DFT results

r²SCAN gives Bi on Si's site next to S on Si's site in diamond cubic Si [Fd-3m] (charge +1, C3v symmetry) a mean S–Si distance over 3 neighbors of the defect S atom in a 64-site cell with one k-point of 2.299 angstrom and a total spin magnetic moment of 0 μ_B.